Relaxed structures from a DFT study of the recoil ejection of InBr from the surface of a rearranged form of amorphous InGaZnO4 with OH, then modified (OH replaced by Br: 6.9 per nm²)

They can include metastable forms, forms that only their symmetry keeps from distorting, and reference structures, such as a clean host or a free molecule. Many lattices were held, and may come from another functional. Learned potentials proposed many of the starting structures, and made any amorphous part.

A slab (8 Br, 12 Ga, 6 H, 12 In, 47 O and 12 Zn atoms), relaxed in r2SCAN with the first 49 atoms held:
97
Lattice="10.829 0 0 0.3179 10.7511 0 0 0 25.9" pbc="T T F"
H 6.159 1.301 2.038
H 9.985 6.903 2
O 6.706 1.677 2.732
H 1.831 8.44 2.737
O 10.09 6.826 2.95
O 8.868 9.608 3.05
H 6.772 5.285 3.134
O 2.513 8.651 3.381
H 3.297 10.146 3.561
Zn 3.717 7.121 3.902
Zn 6.086 3.032 4.03
O 6.423 4.947 3.963
O 2.601 5.678 4.016
In 7.698 0.346 4.124
Zn 0.766 6.134 4.088
Ga 9.493 8.29 4.071
O 3.888 10.652 4.162
O 5.386 7.717 4.442
O 4.489 2.702 5.114
O 0.259 7.92 5.051
O 1.716 3.176 5.243
Zn 1.709 9.127 5.236
Ga 4.83 9.322 5.173
O 7.258 2.042 5.269
In 2.622 1.39 5.402
H 9.552 5.044 5.396
O 10.501 5.272 5.447
O 6.345 10.305 5.376
O 8.415 7.617 5.45
In 3.377 4.463 5.578
In 6.727 6.307 5.645
O 9.246 10.389 5.787
O 0.994 0.127 5.881
O 3.435 8.629 6.243
In 5.629 1.426 6.6
O 8.09 4.944 6.619
O 4.987 5.459 6.582
Ga 10.218 0.599 6.681
O 9.913 2.411 6.734
Zn 8.079 2.971 6.749
In 10.23 7.105 6.838
In 7.68 9.351 6.783
In 0.573 3.853 6.89
O 3.678 0.929 7.12
O 2.184 5.177 7.183
Zn 4.381 7.154 7.381
O 6.287 7.765 7.385
O 6.467 2.804 7.964
Zn 2.419 8.977 7.968
O 0.59 8.458 7.876
O 6.654 0.121 7.96
O 1.508 2.234 8.104
Zn 5.574 4.549 8.307
O 8.803 8.303 8.35
O 10.179 5.547 8.378
O 9.988 0.294 8.513
Ga 8.41 4.872 8.465
Ga 2.949 1.245 8.875
O 3.379 7.385 8.957
Ga 10.277 9.286 9.11
O 6.996 5.754 9.201
Ga 7.147 7.612 9.181
In 2.439 5.513 9.316
In 10.731 2.081 9.442
O 8.891 3.326 9.355
O 2.947 10.168 9.355
In 6.694 1.315 9.582
O 4.221 4.521 9.707
O 4.515 1.618 9.86
Zn 4.129 8.758 10.137
O 6.008 8.828 10.103
O 0.994 4.023 10.247
Ga 10.583 5.374 10.279
O 0.996 6.666 10.504
O 1.681 1.468 10.705
Ga 4.765 3.176 10.836
O 10.877 9.485 10.824
O 6.621 3.013 10.862
O 8.192 7.834 10.946
O 7.795 0.129 10.974
Zn 1.766 10.382 11.021
Ga 8.383 3.388 11.323
O 9.913 2.247 11.414
O 9.12 5.145 11.389
Ga 7.195 9.359 11.443
Zn 0.633 7.953 11.843
In 1.095 2.799 12.179
Ga 8.288 6.564 12.253
Zn 9.063 0.712 12.355
Br 3.042 8.638 12.401
Br 3.82 3.073 12.962
Br 6.333 5.88 13.187
Br 6.536 9.656 13.62
Br 0.264 0.347 13.666
Br 7.944 2.562 13.676
Br 9.93 7.582 13.707
Br 0.66 4.405 14.014
